| Compound | Space group | Case | Method | Remark | Result |
|---|---|---|---|---|---|
| SiO2 | - | O knock-on, alpha-quartz phase, 2 bonds to silicon, simulation cell of 180 atoms at 0 K, initial velocity roughly 3° from [10-10] and 28° from head-on to a bonded neighbour, Si atom 1.4 Å forward along that line and 0.8 Å off it | r²SCAN molecular dynamics | not checked against measurements | energy stored in the relaxed damage (after a recoil of 35.7 eV) 5.16 eV; energy stored in the relaxed damage (after a recoil of 39.1 eV) 8.88 eV; energy stored in the relaxed damage (after a recoil of 42.8 eV) 9.05 eV |
| Si2N2O | - | O knock-on, Si2N2O-type structure (a > b > c), 2 Si neighbours, 200 atoms, 0 K, knock-on launched ≈3° from [010], 74° off the nearest bonded-neighbour direction, 1.6 Å impact parameter with the Si atom 0.4 Å ahead, single 18.8 eV recoil | r2SCAN | not checked against measurements | energy stored in the relaxed damage 8.54 eV |
| GaP | F-43m | recoiling P atom, bonded to 4 Ga, 144-atom cell at 0 K, kicked about 3° off [100], 52° from pointing at a bonded neighbour, on a line that passes 1.8 Å from the Ga atom 4.2 Å ahead, one trajectory after a recoil of 13.1 eV | HSE06 on r²SCAN geometries | not checked against measurements | energy stored in the relaxed damage 7.57 eV |
| magnesium oxide (MgO) | Fm-3m | Mg knock-on, PKA bonded to 6 O, 184-atom supercell, 0 K, recoil along [-1 -0.88 -0.23], 42° from the direction to a bonded neighbor, impact parameter 0.6 Å relative to the Mg atom 2.9 Å ahead | r²SCAN molecular dynamics | not checked against measurements; may depend on the cell's size, as an interstitial ended nearer an image of its vacancy | energy stored in the relaxed damage (after a recoil of 74 eV) 10.02 eV |